Computed values

r2SCAN predicts that neutral H(i) in CdMg2O3 (space group Cc) (periodic cell with 36 atoms) has a largest shift of a host atom of 0.410 Å.
PBEsol predicts that the (10-10) surface of Pb4S2SeTe (space group R-3m) (5.0 Å film) has a surface energy of 0.3 J/m².
r²SCAN+rVV10 predicts that Lu(Mg) in Al2MgO4 spinel (substitution level 1/8) has a substitution energy of 2.8 eV.
SevenNet-0 (machine-learned potential) gives neutral V(Co) in PtCo4Ti (space group F-43m) (relative to the pure elements, supercell of 24 atoms) a formation energy of 0.8 eV.